Simulation summary

According to DFT-r2SCAN, Gd2IrO6 (001) [P212121] (O-terminated, with O, O and Ir beneath) has a surface energy γ of 1.32 J/m2. According to DFT-r2SCAN, a disordered solid solution of Al0.633Mn0.367As [F-43m] has an average volume per atom of 23.1 A^3/atom. According to r2SCAN with HSE06 band edges, a C substitutional on P in ZnIn2SnP4 [I-42m] (at the chemical potential limit most favorable to the defect) has a ΔE_f(q = 0) with the Fermi energy at the VBM of 3.24 eV and a ΔE_f(q = -1) with the Fermi energy at the VBM of 3.27 eV. According to DFT-r2SCAN, a Hf vacancy paired with H at an interstitial site in monoclinic hafnium oxide [P21/c] (remark: the host may rearrange around v_Hf(-2)) has an E_bind (isolated defects minus complex) for V(Hf)⁻² + H(i)⁺¹ → (V(Hf)–H(i))⁻¹ of 2.05 eV. According to r2SCAN with HSE06 band edges, Be on the Sn site in BeSnP2 [I-42d] (remark: further charges may be stable) has a (−2/−1) CTL above the VBM of 0.14 eV and a (−2/−1) CTL below the CBM of 1.50 eV. At the r2SCAN+U level, the (110) surface of Ni2Ge3O8 [C2/m] (ending in O over O and Ni, from the bulk band edges) shows an EA of 4.45 eV. According to r2SCAN with HSE06 band edges, interstitial O in In7GaO12 [C2/c] (in the growth that favours it most) (remark: further charges may be stable) has a ΔE_f(q = +2) with the Fermi energy at the VBM of 1.40 eV, a ΔE_f(q = +1) with the Fermi energy at the VBM of 1.90 eV, a ΔE_f(q = 0) with the Fermi energy at the VBM of 2.77 eV, a ΔE_f(q = -1) with the Fermi energy at the VBM of 5.19 eV and a ΔE_f(q = -2) with the Fermi energy at the VBM of 7.51 eV. According to r2SCAN+rVV10 with HSE06 band edges, a Cl substitutional on O in C8H8O2 [P21/c] (Wyckoff 4e, x = 0.11, y = 0.05, z = 0.87) has a (0/+1) CTL above the VBM of 2.06 eV and a (0/+1) CTL below the CBM of 1.63 eV. According to DFT-r2SCAN, Ca2Cu2Ga (101) [Immm] (Ca-terminated, with Ga beneath) has an electron work function of 2.79 eV. At the DFT-HSE06 level, RuGa3 (100) [P42/mnm] (RuGa2-terminated, with RuGa2 beneath, from the bulk band edges) shows an ionization potential (IP) of 4.60 eV. According to DFT-HSE06, a Se vacancy in AgCd2GaSe4 [I-42m] has a (0/+2) CTL above the VBM of 0.85 eV and a (0/+2) CTL below the CBM of 0.59 eV. At the DFT-r2SCAN level, a B substitutional on Mg paired with a Ga substitutional on Mg in magnesium oxide [Fm-3m] (remark: B_Mg–Ga_Mg(-2) has rearranged away from the named sites) shows a (−2/0) CTL above the VBM of 5.01 eV.